BrI$_2$Pa (Imm2, No. 44); r2SCAN+rVV10; E$_f$: -1.3 eV per atom
Ca$_2$IrMg$_3$ (P6$_3$/mmc, No. 194); r2SCAN; E$_f$: -0.2 eV per atom
Tl2PmYSe4 (P2/m); r2SCAN+rVV10; E$_f$: -1.6 eV per atom
Ac$_2$IrTe (R$\bar{3}$m, No. 166); r2SCAN+rVV10; E$_f$: -1.3 eV per atom
C$_{21}$H$_{15}$ClO (Cc, No. 9); r2SCAN+rVV10; E$_f$: 0.0 eV per atom
Rb2CoAgH6 (P-3m1); r2SCAN; E$_f$: -0.2 eV per atom
CoO$_6$PbPu (P$\bar{3}$1c, No. 163); r2SCAN+U; E$_f$: -1.8 eV per atom
NiRu$_3$Ti$_4$ (Pmmm, No. 47); r2SCAN; E$_f$: -0.7 eV per atom
Au$_2$SnTe$_2$ (R$\bar{3}$m, No. 166); r2SCAN+rVV10; E$_f$: 0.0 eV per atom
Al$_5$Ca$_2$Cu$_5$ (Pmmm, No. 47); r2SCAN; E$_f$: -0.3 eV per atom
BiIn$_2$SbTe$_4$ (P2/m, No. 10); r2SCAN+rVV10; E$_f$: -0.2 eV per atom
AsC$_2$SiTa$_4$ (P$\bar{6}$m2, No. 187); r2SCAN; E$_f$: -0.6 eV per atom
BiNaSr (P$\bar{6}$2m, No. 189); r2SCAN+rVV10; E$_f$: -0.9 eV per atom
Cu$_7$La$_2$Rh$_3$ (P2/m, No. 10); r2SCAN; E$_f$: -0.3 eV per atom
CsNa$_2$NbO$_4$ (I$\bar{4}$2m, No. 121); r2SCAN; E$_f$: -2.4 eV per atom
Co3(P2O7)2 (P-1); r2SCAN+U; E$_f$: -2.0 eV per atom
C$_{12}$H$_8$CoN$_8$ (P$\bar{1}$, No. 2); r2SCAN+rVV10; E$_f$: 0.1 eV per atom
BiCrO$_4$ (P2$_1$/c, No. 14); r2SCAN+U+rVV10; E$_f$: -1.6 eV per atom
Cl$_2$Cs$_2$NpS$_2$ (I4/mmm, No. 139); r2SCAN+rVV10; E$_f$: -2.1 eV per atom
GeMg$_4$Rh$_2$Sn (P$\bar{6}$m2, No. 187); r2SCAN; E$_f$: -0.5 eV per atom
rubidium lithium silver bromide (RbLiAgBr3) (P2_1/m, No. 11); r2SCAN+rVV10; E$_f$: -1.4 eV per atom
Ga$_3$Li$_3$Rh$_2$ (R3m, No. 160); r2SCAN; E$_f$: -0.6 eV per atom
Ba$_2$Ga$_2$Sr$_3$ (C2/m, No. 12); r2SCAN; E$_f$: -0.2 eV per atom
MnMoPd$_4$ (P4/mmm, No. 123); r2SCAN; E$_f$: -0.3 eV per atom
CeO$_6$PaV (P$\bar{3}$1c, No. 163); r2SCAN; E$_f$: -3.4 eV per atom
Sc5HfZr2 (Pbam); r2SCAN; E$_f$: 0.1 eV per atom
Cr$_2$Ge$_4$MgO$_{12}$ (C2, No. 5); r2SCAN+U; E$_f$: -2.1 eV per atom
Be$_2$H$_8$LiNd (P$\bar{3}$, No. 147); r2SCAN; E$_f$: -0.3 eV per atom
C$_3$H$_9$HgI$_3$S (P2$_1$/c, No. 14); r2SCAN+rVV10; E$_f$: -0.2 eV per atom
AlMgRbSb$_2$ (C2/m, No. 12); r2SCAN+rVV10; E$_f$: -0.5 eV per atom
C$_9$H$_{14}$CdKN$_3$O$_{10}$ (P$\bar{1}$, No. 2); r2SCAN+rVV10; E$_f$: -0.8 eV per atom
Hf6In2Al (P-62m); r2SCAN; E$_f$: -0.2 eV per atom